r²SCAN predicts that V2W6Sn (space group Immm) has a mean interatomic distance between tungsten and its 2 nearest neighbouring atoms of 2.631 Å.